First-principles data

PBE0-D3(BJ)//ωB97X-D3(BJ) run on production of OH⁻ plus Mo(OH) by dissociative attachment of a free electron to vapor-phase Mo(OH)2 (remark: not checked against measurements) finished: thermochemical onset at 0 K = 2.58 eV
PBE0-D3(BJ)//ωB97X-D3(BJ) run on gas-phase dissociative electron attachment e⁻ + Nb(NtBu)(NEt2)3 → Nb(NtBu)(NEt2)2⁻ + NEt2 (remark: not checked against measurements) finished: thermochemical onset at 0 K = 3.14 eV
ωB97M-V//ωB97X-D3(BJ) run on F⁻ formation from gaseous C2F5COF by electron-induced ion-pair dissociation, leaving CF3CFCFO⁺, parent molecule: pentafluoropropionyl fluoride (remark: not checked against measurements) finished: thermochemical onset at 0 K = 11.49 eV
ωB97M-V//ωB97X-D3(BJ) run on dissociative ionization of gas-phase WO2(OH)2 by electron impact to give WO(OH)2⁺ + O + 2e⁻ (remark: not checked against measurements) finished: thermochemical onset at 0 K = 14.77 eV
B2GP-PLYP-D3(BJ)//ωB97X-D3(BJ) run on dissociative attachment process e + PBr3 → Br + PBr2⁻ in the gas phase (remark: not checked against measurements) finished: thermochemical onset at 0 K = 0.78 eV
B2GP-PLYP-D3(BJ)//ωB97X-D3(BJ) run on gas-phase dissociative electron attachment e⁻ + NbO(OMe) → Nb(OMe)⁻ + O (remark: not checked against measurements) finished: thermochemical onset at 0 K = 7.13 eV
ωB97M-V//ωB97X-D3(BJ) run on the gas-phase ion-pair formation e⁻ + TiCl(OMe)2 → Ti(OMe)2⁺ + Cl⁻ + e⁻ (remark: not checked against measurements) finished: thermochemical onset at 0 K = 7.66 eV
B2GP-PLYP-D3(BJ)//ωB97X-D3(BJ) run on O⁻ formation from gaseous CF3O by electron-induced ion-pair dissociation, leaving CF3⁺, parent molecule: trifluoromethoxy radical (remark: not checked against measurements) finished: thermochemical onset at 0 K = 11.75 eV
ωB97M-V//ωB97X-D3(BJ) run on gas-phase ion-pair formation e⁻ + MoCl3(NEt2) → MoCl3⁻ + NEt2⁺ (rearranged) + e⁻ (remark: not checked against measurements) finished: thermochemical onset at 0 K = 5.40 eV
r²SCAN-D4//ωB97X-D3(BJ) run on the gas-phase dissociative electron attachment e⁻ + AlH2(NEt2) → AlH2⁻ + NEt2 (remark: not checked against measurements) finished: thermochemical onset at 0 K = 2.77 eV
ωB97M-V//ωB97X-D3(BJ) run on gas-phase dissociative ionization e⁻ + Ge(NMe2)3 → Ge(NMe2)2⁺ + NMe2 + 2 e⁻ (remark: not checked against measurements) finished: thermochemical onset at 0 K = 8.34 eV
B2GP-PLYP-D3(BJ)//ωB97X-D3(BJ) run on gas-phase dissociative ionization e⁻ + Mn(iPr-amd) → Mn + iPr-amd⁺ (rearranged) + 2 e⁻, iPr-amd: N,N'-diisopropylacetamidinato (remark: not checked against measurements) finished: thermochemical onset at 0 K = 8.22 eV
ωB97M-V//ωB97X-D3(BJ) run on loss of F⁻ from IrOF on gas-phase electron attachment to leave neutral IrO (remark: not checked against measurements; unsure, as CCSD(T) disagrees; a ground state's spin is unsure) finished: thermochemical onset at 0 K = 1.80 eV
CCSD(T)//ωB97X-D3(BJ) run on the gas-phase ion-pair formation e⁻ + HfH → Hf⁺ + H⁻ + e⁻ (remark: not checked against measurements; includes a large, rough spin-orbit shift; an atom's spin-orbit lowering may be too small) finished: thermochemical onset at 0 K = 8.51 eV
r²SCAN-D4//ωB97X-D3(BJ) run on EI fragmentation Fe(CO)3(OH2) + e⁻ → [H2O]⁺ + Fe(CO)3 + 2e⁻ (gas phase) (remark: not checked against measurements) finished: thermochemical onset at 0 K = 13.22 eV
ωB97M-V//ωB97X-D3(BJ) run on the gas-phase dissociative electron attachment e⁻ + GeHEt3 → GeEt3⁻ + H (remark: not checked against measurements) finished: thermochemical onset at 0 K = 2.29 eV
PBE0-D3(BJ)//ωB97X-D3(BJ) run on gas-phase dissociative electron attachment e⁻ + Ti(NMe2)2(OH)2 → Ti(NMe2)(OH)2 + NMe2⁻ (remark: not checked against measurements) finished: thermochemical onset at 0 K = 2.56 eV
ωB97M-V//ωB97X-D3(BJ) run on CF3SO3 + H⁺ + 2e⁻ channel in the electron ionization of gas-phase CF3SO3H, parent molecule: trifluoromethanesulfonic acid (remark: not checked against measurements) finished: thermochemical onset at 0 K = 18.15 eV
B2GP-PLYP-D3(BJ)//ωB97X-D3(BJ) run on gas-phase ion-pair formation e⁻ + AlCl3(NCMe) → AlCl3⁻ + MeCN⁺ + e⁻, NCMe: acetonitrile (remark: not checked against measurements) finished: thermochemical onset at 0 K = 12.01 eV
r²SCAN-D4//ωB97X-D3(BJ) run on production of NSi2H6⁻ plus InCl2 by dissociative attachment of a free electron to vapor-phase InCl2(NSi2H6) (remark: not checked against measurements) finished: thermochemical onset at 0 K = 0.06 eV
ωB97M-V//ωB97X-D3(BJ) run on the gas-phase dissociative ionization e⁻ + InCl(NEt2) → In(NEt2)⁺ + Cl + 2 e⁻ (remark: not checked against measurements) finished: thermochemical onset at 0 K = 9.22 eV
B2GP-PLYP-D3(BJ)//ωB97X-D3(BJ) run on EI fragmentation Sn(SiH3)3 + e⁻ → [SiH3]⁺ + Sn(SiH3)2 + 2e⁻ (gas phase) (remark: not checked against measurements) finished: thermochemical onset at 0 K = 10.00 eV
r²SCAN-D4//ωB97X-D3(BJ) run on gas-phase dissociative ionization e⁻ + ZnPh2 → ZnPh + Ph⁺ + 2 e⁻ (remark: not checked against measurements) finished: thermochemical onset at 0 K = 11.54 eV
PBE0-D3(BJ)//ωB97X-D3(BJ) run on ZrH + Cl⁺ + 2e⁻ channel in the electron ionization of gas-phase ZrHCl (remark: not checked against measurements; a ground state's spin is unsure) finished: thermochemical onset at 0 K = 18.12 eV